Computed values

* Al₂GeMgO₆ (P3̄m1), ε_biax = -2.4% in the (0001) plane, all other strains zero: r²SCAN theoretical band gap 1.2 eV